{"compound": "SrMo(BO₃)₂", "space_group": "R3̄", "method": "r2SCAN+U shifted to the HSE06 gap", "ordinary-ray index of refraction at a wavelength of 589 nm": 2.25, "index of refraction along c at a wavelength of 589 nm": 2.04}
{"compound": "YMo₁₆O₄₄", "space_group": "P1", "method": "r2SCAN+U shifted to the HSE06 gap", "refractive index at 589 nm at 39° to the c axis": 2.65, "refractive index at 589 nm for light polarized at 8° to a": 2.75, "index of refraction at 39° to the b-axis for a wavelength of 589 nm": 3.07}
{"compound": "AgHgInF₆", "space_group": "P4₂nm", "method": "r2SCAN shifted to the HSE06 gap", "ordinary-ray index of refraction at a wavelength of 589 nm": 1.65, "index of refraction along c at a wavelength of 589 nm": 1.66}
{"compound": "CsNbSBr₄", "space_group": "C2", "method": "r2SCAN+rVV10 shifted to the HSE06 gap", "refractive index at 589 nm at 46° to the c axis": 2.22, "refractive index at 589 nm for light polarized at 26° to a": 2.29, "index of refraction along b at a wavelength of 589 nm": 2.35}